Computed values

* KCdBiBr6 (space group P312): PBEsol lowest zone-center optical phonon frequency (negative if imaginary) 23.01 cm^-1, mean high-frequency relative permittivity 3.776, directionally averaged long-wavelength refractive index 1.943, birefringence (n_e − n_o) -0.196
* cubic La₂AgSi (space group Fm3̄m): optB86b-vdW lowest zone-center optical phonon frequency (negative if imaginary) 79.37 cm^-1
* tetragonal PdAu₆Sn (space group I4/mmm): PBEsol lowest zone-center optical phonon frequency (negative if imaginary) 48.07 cm^-1
* orthorhombic RhCu₂Al₄ (space group Cmmm): HSEsol lowest zone-center optical phonon frequency (negative if imaginary) 103.0 cm^-1
* monoclinic BaMg₂Si₂O₇ (space group C2/c), under biaxial strain of +3% in the (001) plane: PET-MAD-S 1.6 (machine-learned potential) lowest zone-center optical phonon frequency (negative if imaginary) 47.38 cm^-1
* trigonal TiP₂O₆F₂ (space group P3̄m1): SevenNet-0+D3(BJ) (machine-learned potential) lowest zone-center optical phonon frequency (negative if imaginary) -39.64 cm^-1
* hexagonal ZrNbGa₄ (space group P6/mmm): PET-OMat-S (machine-learned potential) lowest zone-center optical phonon frequency (negative if imaginary) 62.36 cm^-1
* trigonal Ga₇AlTe₃Se₅ (space group P3m1): MACE-MPA-0+D3(BJ) (machine-learned potential) lowest zone-center optical phonon frequency (negative if imaginary) 15.02 cm^-1